La4Cu3Al (space group Pmm2) / r²SCAN / unscreened plasma frequency: 2.09 eV / rms Fermi velocity ⟨v_F²⟩^(1/2): 2.19 ×10⁵ m/s / product of resistivity and mean free path: 30.0 ×10⁻¹⁶ Ω m² / minimum unscreened plasma frequency: 1.05 eV / Drude plasma energy (maximum over directions): 2.81 eV / resistivity scaling figure of merit ρλ for the best axis: 18.7 ×10⁻¹⁶ Ω m²
Ca2AlSbO6 (space group P21/c) / r²SCAN / elastic constant C44: 134 GPa / elastic constant C55: 118 GPa / elastic constant C66: 89.9 GPa / elastic constant C15: 6.6 GPa / elastic constant C25: 6.5 GPa / elastic constant C35: -10.8 GPa
CuNi3 (space group Imm2) / r²SCAN / magnetic polarization J: 0.51 T / spin polarization at the Fermi level: -61 %
AgRh2Y2 (space group P4/mbm) / r²SCAN / elastic constant C11: 140 GPa / elastic constant C12: 91.3 GPa / elastic constant C13: 90.6 GPa / elastic constant C33: 131 GPa / elastic constant C44: 38.6 GPa / elastic constant C66: 35.2 GPa
C3H6N14O2 (space group P-1) / r2SCAN+rVV10 / energy above the ground-state hull: 469 meV/atom / cohesion energy: 4.27 eV atom⁻¹ / mass density: 1.90 g/cm³
SnIr3Ca2 (space group R-3m) / r²SCAN / formation enthalpy: -0.5 eV atom⁻¹
K(NH3)2S (space group C2/c) / r2SCAN+rVV10 / shortest N–H bond length: 1.02 Å / shortest H–S bond length: 2.49 Å / shortest K–N bond length: 2.92 Å
C2H6Br3InSe (space group Pnma) / r2SCAN+rVV10 / formation enthalpy: -0.4 eV atom⁻¹
Cu2Mg5Ba (space group Immm) / r²SCAN / Ba 5p PDOS per atom integrated over occupied states: 6.0 / Ba 5p-band center vs. EF (occupied states): -13.75 eV / Cu 3d PDOS per atom integrated over occupied states: 9.9 / Cu 3d-band center vs. EF (occupied states): -3.05 eV
C13H9ClCu2N4 (space group P-1) / r2SCAN+rVV10 / theoretical Eg: 1.6 eV
CoGeAsO6 (space group C2/c) / r2SCAN+U shifted to the HSE06 gap / theoretical E_onset − Eg: 0.12 eV / threshold energy for direct absorption of 10 per micrometer: 2.47 eV / α at 589 nm (direct transitions only): 0.00 per μm / ideal solar cell efficiency for a 0.5 μm thick absorber with direct absorption only: 15.5 %
In2MnF8 (space group C2/m) / r2SCAN+U / VB1–VB2 splitting in the spin channel of the VBM: 0.52 eV
RbLaGeC4N8 (space group I-4) / r²SCAN / electron band mass: 1.30 m_0
AlPd2Y2 (space group Immm) / r²SCAN / hyperbolic bandwidth: 0.00 eV / mean imaginary part of the interband dielectric function from 800 to 2500 nm: 35
In11S16 (space group P-4m2) / r²SCAN / average Bader volume of In: 16.9 Å³ / average Bader volume of S: 28.9 Å³
InVNb2 (space group P4/mmm) / r²SCAN / magnitude of the V quadrupole coupling constant: 5.82 MHz / maximum vanadium nuclear quadrupole resonance (NQR) frequency: 1.25 MHz / principal component of the electric field gradient at the indium site: -3.11 ×10²¹ V/m² / asymmetry parameter η of the In EFG tensor: 0.00 / magnitude of the In quadrupole coupling constant: 58.0 MHz / maximum indium nuclear quadrupole resonance (NQR) frequency: 9.67 MHz